{"compound": "trigonal ordered Mg₀.₂Zn₀.₈O", "space_group": "#156", "method": "r2SCAN shifted to the HSE06 gap", "ordinary refractive index at 589 nm": 1.95, "refractive index along the c axis at 589 nm": 1.94}